DFT results

With r2SCAN+rVV10, we obtain for a 2D sheet of NiMn2O8 (P-3, No. 147) (1 layer) an average nearest-neighbour interatomic distance of 1.627 Å, a vertical height h between the lowest and highest atoms of 6.525 Å and a lattice constant a of 4.867 Å.
Calculations on the (100) surface of FePtNi2 (I-4m2) (7.3 Å film) with EAM (force field) yield a surface energy σ of 2.30 J/m2.
Calculations on AuWTa (P4/nmm, No. 129) with EAM (force field) (remark: doubtful: it relaxed to a cell whose proportions differ from the given one's by over 8%) yield a bulk modulus B of 185 GPa.
With PBEsol, we obtain for Pd2V(100) surface (Immm, No. 71) (6.7 Å film) a magnetic moment of 0.32 μB per atom.
With HSE06, we obtain for a neutral Zn-on-Ge antisite (3-fold site) in CaZnGe (P31m) (27-atom cell, from the pure elements) (remark: doubtful: it includes the strain energy of another functional's geometry) a ΔEf of 1.54 eV.
With r2SCAN, we obtain for Pd3Ca2 (P4/mbm, No. 127) a volume of 20.6 A^3/atom.
With HSE06, we obtain for a V_Hg (q = 0) center in SnHgRbCs (Amm2, No. 38) (32-atom cell) a maximum spin magnetic moment on a single atom of 0.000 μ_B.
Calculations on a Ga_Au (q = 0) center (4-fold site) in Ga4InAu3Ba2 (P-4m2, No. 115) (30-atom cell) with BEEF-vdW yield a mean density of states in a window of roughly ±0.4 eV centred on EF of 0.488 states/eV per atom.
With r2SCAN+rVV10, we obtain for Ni4Rh (I4/m, No. 87) a magnetic moment of 0.79 μB per atom.
With HSE06+D3(BJ), we obtain for an Ir_Ni center in CdI2-type nickel dioxide (1 in 9) (remark: doubtful) a theoretical width of the largest electronic gap close to EF of 1.020 eV.
Calculations on a Sn_Ti (q = 0) center in Zr3TiC2Sn2 (P3m1, No. 156) (32-atom cell, from the pure elements) with r2SCAN yield a ΔEf of 4.29 eV.
With r2SCAN, we obtain for a Sb_Te center (next to 1 Ag and 3 Ga) in silver gallium telluride (AgGaTe2) (R3m, No. 160) (1 in 14) a ΔE_sub of 0.07 eV.
With BEEF-vdW, we obtain for C substituting for N (site 1 of 4) in Ta3Nb5N8 (P-6m2) (4.17% C) a mean density of states in a window of roughly ±0.4 eV centred on EF of 0.227 states/eV per atom.
With optB88-vdW, we obtain for the (0001) surface of D024 TiPt3 (P63/mmc) (4.5 Å film) (remark: doubtful: it includes the strain energy of another functional's geometry) a surface energy σ of 1.92 J/m2.
Calculations on Al2Pt2Ba(100) surface (P4/nmm, No. 129) (8.9 Å film) with MS1 (remark: doubtful: it includes the strain energy of another functional's geometry) yield a surface energy σ of 0.89 J/m2.
With PBEsol+SOC, we obtain for the (110) surface of TiFe2Rh (F-43m) (4.2 Å film) (remark: doubtful) a magnetic moment of 1.07 μB per atom.